Computed values

hydroxylated hexagonal La2O3(0001), with 10.0 OH per nm², band of the symmetric La-O stretch of OH bonded to Hf and two La (mixed with the skeletal bend at Hf bonded to three Cl and three O; one mode per cell) at the reacting site before the step O-HfCl3* + H2O → O-HfCl2(OH)* + HCl (earlier: HfCl4 binds at O-H and loses Cl as HCl), 1.2 nm² cell | PBEsol (remark: such values missed their lab check in r2SCAN+rVV10; one of several forms of this termination; less sure, as it couples to atoms that were held) | wave number (harmonic) 307 cm^-1
cobalt monosilicide (No. 198), one Cl atom captured by the Co monovacancy, Cl next to 5 Si and 2 Co | r2SCAN | minimum Cl-Si distance 2.15 Å | minimum Cl-Co distance 2.17 Å | Cl–vacancy distance (vacancy on the nearest ideal Co site) 0.72 Å
Mn_6 cluster on Ru(0001) fully covered with H occupying the fcc hollow sites, unreacted with the surface | PBEsol (remark: the same calculation in r2SCAN+rVV10 missed its lab check; a larger cell may hold a lower, longer shape; rests on an intact structure that is metastable against reacting with the surface) | energy of the heaped or upright form relative to the flat-lying form 0.09 eV
non-crystalline In–Ga–Zn oxide with [In]:[Ga]:[Zn] = 5:1:6, Ga atom (bonded to 4 O; 2.68 Å from the defect) at interstitial H (charge -1; as a hydroxyl; nearest metals In at 2.6 Å, In at 2.6 Å, In at 2.6 Å, Ga at 2.7 Å and Zn at 2.9 Å) | LAK on r2SCAN geometries (remark: such values missed their lab check; a learned potential made the glass; it may ionize in a larger cell; metals trap two of the electrons, and in HSE06 such forms are almost never as stable as charge +1; includes a lasting rearrangement of the glass) | nuclear quadrupole coupling constant C_Q of ⁷¹Ga 20.5 MHz
tantalum mononitride (No. 187), scandium diffusion via vacancies, on Ta's site, paired with a vacancy of Ta | RPBE on r2SCAN geometries (remark: not checked against measurements; activation energies built on it missed their lab check) | in-plane migration barrier, (001) plane 3.70 eV | upper limit on the migration energy for diffusion in all three dimensions 4.02 eV | peak energy of the highest impurity–vacancy exchange step, measured from the most strongly bound impurity–vacancy pair 2.01 eV
dissociation of adsorbed SiIOC(CH3)(CHC(CH3)(O)) into adsorbed acetylacetonate (acac) and adsorbed SiI on the Co/Si-terminated (110) surface of CoSi2, acac: acetylacetonate | optB88-vdW//rev-vdW-DF2 (remark: the same calculation in rev-vdW-DF2 missed its lab check; the saddle has no imaginary mode on a rigid slab; the surface itself rearranges; the barrier may be too low, as DFT didn't follow the whole path) | activation energy (E_a) relative to the adsorbed reactant state 0.31 eV
non-crystalline In–Ga–Zn oxide with [In]:[Ga]:[Zn] = 4:2:3, In atom (bonded to 6 O; 3.94 Å from the defect) at an O vacancy with one H 3.5 Å away (charge -1; as H on metal; the missing O was bonded to 3 In and 1 Zn; the metals nearest to the vacant site are In at 1.9 Å, In at 2.2 Å, In at 2.2 Å, In at 2.4 Å and Zn at 2.9 Å) | LAK on r2SCAN geometries (remark: such values missed their lab check, which had only other elements; a learned potential made the glass; it may ionize in a larger cell; metals trap two of the electrons, and in HSE06 such forms are almost never as stable as charge +1) | C_Q(¹¹⁵In) -213 MHz
reaction intermediate for oxidation of the Si-Ge bond in Si(GeH3)(OH)2-GeH3 (SiGe cluster) by aqueous H2O2, 1 further explicit water, etchant at 1 mol/L, multistep oxidation; at this point: adduct | B3LYP-D4/C-PCM | silicon–germanium separation along the bond to the leaving group 2.475 Å